Formula; Case; Method; Remark; Result
gaseous TeHPh; -; PBE0-D3(BJ); -; "molecular dipole moment 1.43 D; HOMO eigenvalue -6.26 eV; calculated E_gap (HOMO-LUMO) 5.29 eV; ZPE 254.7 kJ/mol; molar entropy under standard conditions of pressure, 298 K 358 J/(mol K); harmonic wavenumber of the strongest infrared band 2134 cm⁻¹"
neutral Zn atom interacting with a neutral Ba atom in vacuum; lowest state found, a positive value means Ba is the positive end of the dipole; scalar-relativistic r2SCAN; -; "dipole moment at a separation of 1.3 Å 6.41 D; dipole moment at a separation of 1.4 Å 6.73 D; dipole moment at a separation of 1.5 Å 6.93 D; dipole moment at a separation of 1.6 Å 7.05 D; dipole moment at a separation of 1.8 Å 7.16 D; dipole moment at a separation of 2 Å 7.25 D"
neutral C atom interacting with a neutral P atom in vacuum; lowest state found, a positive value means P is the positive end of the dipole; scalar-relativistic r2SCAN; -; "dipole moment at a separation of 0.07 Å 3.80 D; dipole moment at a separation of 0.1 Å 4.28 D; dipole moment at a separation of 0.125 Å 4.31 D; dipole moment at a separation of 0.15 Å 4.39 D; dipole moment at a separation of 0.2 Å -3.02 D; dipole moment at a separation of 0.25 Å -2.61 D"
gaseous GaH(NH2); name: amidohydridogallium; ωB97M-V without VV10//ωB97X-D3(BJ); -; dipole moment μ 0.74 D
neutral Ti atom interacting with a neutral Cr atom in vacuum; lowest state found, a positive value means Cr is the positive end of the dipole; scalar-relativistic r2SCAN; -; "dipole moment at a separation of 0.5 Å 1.04 D; dipole moment at a separation of 0.6 Å -2.34 D; dipole moment at a separation of 0.7 Å 0.84 D; dipole moment at a separation of 0.8 Å -0.30 D; dipole moment at a separation of 0.9 Å 0.61 D; dipole moment at a separation of 1 Å 0.45 D"
gaseous HCOOMe; name: methyl formate; ωB97M-V without VV10//ωB97X-D3(BJ); -; "dipole moment μ 1.90 D; mean static electronic polarisability 5.06 Å^3"
gaseous Ti(C5H5)2(OMe)Cl; from the crystal with space group Pbca, 8 formula units per primitive cell; rev-vdW-DF2; -; "μ 3.24 D; average length of the Ti–Cl bonds 2.358 Å; average length of the Ti–O bonds 1.856 Å; average length of the Ti–C bonds 2.420 Å"
gaseous InMe2(CH2SiMe3); -; PBE0-D3(BJ); -; "molecular dipole moment 0.31 D; HOMO eigenvalue -6.78 eV; calculated E_gap (HOMO-LUMO) 5.93 eV; ZPE 544.0 kJ/mol; molar entropy under standard conditions of pressure, 298 K 539 J/(mol K); harmonic wavenumber of the strongest infrared band 869 cm⁻¹"
gaseous Al(SiH3)Cl2; name: dichloro(silyl)aluminium; ωB97M-V without VV10//ωB97X-D3(BJ); -; dipole moment μ 1.49 D
gaseous SnHCl; -; ωB97X-D3(BJ); -; μ 2.78 D
gaseous LaMeCl2; -; PBE0-D3(BJ); -; "molecular dipole moment 4.47 D; HOMO eigenvalue -6.91 eV; calculated E_gap (HOMO-LUMO) 4.73 eV; ZPE 90.0 kJ/mol; molar entropy under standard conditions of pressure, 298 K 386 J/(mol K); harmonic wavenumber of the strongest infrared band 309 cm⁻¹"
gaseous Ti(iPr)(NMe2)3; -; PBE0-D3(BJ); -; "molecular dipole moment 1.36 D; HOMO eigenvalue -5.88 eV; calculated E_gap (HOMO-LUMO) 5.43 eV; ZPE 885.5 kJ/mol; molar entropy under standard conditions of pressure, 298 K 610 J/(mol K); harmonic wavenumber of the strongest infrared band 2972 cm⁻¹"
gaseous BF3(AsH3); -; PBE0-D3(BJ); -; "molecular dipole moment 1.21 D; HOMO eigenvalue -8.31 eV; calculated E_gap (HOMO-LUMO) 7.79 eV; ZPE 92.8 kJ/mol; molar entropy under standard conditions of pressure, 298 K 375 J/(mol K); harmonic wavenumber of the strongest infrared band 1462 cm⁻¹"
gaseous SiCl3(OMe); name: trichloro(methoxy)silane; ωB97M-V without VV10//ωB97X-D3(BJ); -; dipole moment μ 1.89 D
gaseous Nb(NtBu)F; name: (tert-butylimido)fluoroniobium; ωB97M-V without VV10//ωB97X-D3(BJ); -; dipole moment μ 2.29 D
gaseous CrCp; name: (cyclopentadienyl)chromium; ωB97M-V without VV10//ωB97X-D3(BJ); -; dipole moment μ 3.14 D
neutral H atom interacting with a neutral Nb atom in vacuum; lowest state found, a positive value means Nb is the positive end of the dipole; scalar-relativistic r2SCAN; -; "dipole moment at a separation of 1.2 Å 1.18 D; dipole moment at a separation of 1.3 Å 1.31 D; dipole moment at a separation of 1.4 Å 1.45 D"
gaseous HfH3Cl; name: chlorotrihydridohafnium; ωB97M-V without VV10//ωB97X-D3(BJ); -; dipole moment μ 0.41 D
gaseous Pt(PF3)3; -; ωB97X-D3(BJ); -; μ 0.01 D
gaseous SbCl2(NH2); -; PBE0-D3(BJ); -; "molecular dipole moment 2.68 D; HOMO eigenvalue -8.15 eV; calculated E_gap (HOMO-LUMO) 6.43 eV; ZPE 72.5 kJ/mol; molar entropy under standard conditions of pressure, 298 K 355 J/(mol K); harmonic wavenumber of the strongest infrared band 520 cm⁻¹"
gaseous WF3Cl2; name: dichlorotrifluorotungsten; ωB97M-V without VV10//ωB97X-D3(BJ); -; dipole moment μ 0.27 D
gaseous [Y(nPr)3]2; -; PBE0-D3(BJ); -; "molecular dipole moment 0.71 D; HOMO eigenvalue -5.58 eV; calculated E_gap (HOMO-LUMO) 5.12 eV; ZPE 1442.1 kJ/mol; molar entropy under standard conditions of pressure, 298 K 878 J/(mol K); harmonic wavenumber of the strongest infrared band 2722 cm⁻¹"
gaseous SnCl2(NMe3); name: dichloro(trimethylamine)tin; ωB97M-V without VV10//ωB97X-D3(BJ); -; dipole moment μ 6.12 D
gaseous [LuH3]2; -; PBE0-D3(BJ); -; "molecular dipole moment 0.00 D; HOMO eigenvalue -7.14 eV; calculated E_gap (HOMO-LUMO) 5.40 eV; ZPE 94.2 kJ/mol; molar entropy under standard conditions of pressure, 298 K 311 J/(mol K); harmonic wavenumber of the strongest infrared band 1144 cm⁻¹"
neutral Cl atom interacting with a neutral La atom in vacuum; lowest state found, a positive value means La is the positive end of the dipole; scalar-relativistic r2SCAN; -; "dipole moment at a separation of 2 Å 1.55 D; dipole moment at a separation of 2.2 Å 2.44 D"
gaseous BiH2(OSiMe3); -; PBE0-D3(BJ); -; "molecular dipole moment 1.77 D; HOMO eigenvalue -7.54 eV; calculated E_gap (HOMO-LUMO) 6.32 eV; ZPE 334.3 kJ/mol; molar entropy under standard conditions of pressure, 298 K 448 J/(mol K); harmonic wavenumber of the strongest infrared band 934 cm⁻¹"
gaseous AlH2Br; -; PBE0-D3(BJ); -; "molecular dipole moment 1.18 D; HOMO eigenvalue -8.26 eV; calculated E_gap (HOMO-LUMO) 6.51 eV; ZPE 36.9 kJ/mol; molar entropy under standard conditions of pressure, 298 K 265 J/(mol K); harmonic wavenumber of the strongest infrared band 767 cm⁻¹"
gaseous SiMe3(OtBu); -; PBE0-D3(BJ); -; "molecular dipole moment 0.93 D; HOMO eigenvalue -7.50 eV; calculated E_gap (HOMO-LUMO) 7.25 eV; ZPE 623.0 kJ/mol; molar entropy under standard conditions of pressure, 298 K 473 J/(mol K); harmonic wavenumber of the strongest infrared band 1079 cm⁻¹"
gaseous ZrCl3(OMe); name: trichloro(methoxo)zirconium; ωB97M-V without VV10//ωB97X-D3(BJ); -; dipole moment μ 3.47 D
gaseous HfBr(NMe2); name: bromo(dimethylamido)hafnium; ωB97M-V without VV10//ωB97X-D3(BJ); the spin-orbit correction may lower a closed shell slightly too much; dipole moment μ 3.66 D
gaseous Ga(NEtMe)2; name: bis(ethylmethylamido)gallium; ωB97M-V without VV10//ωB97X-D3(BJ); -; dipole moment μ 0.35 D
gaseous CHCOH; -; PBE0-D3(BJ); -; "molecular dipole moment 1.67 D; energy of the highest occupied molecular orbital (HOMO) -7.32 eV; calculated ΔE_HOMO-LUMO 6.82 eV; zero-point energy 84.2 kJ/mol; molar entropy in the standard state at 298 K 247 J/(mol K)"